Computed values

At the HSE06 hybrid DFT level, AlCaLaO4 (C2/m, no. 12) shows a net magnetization of 0.00 μB/atom.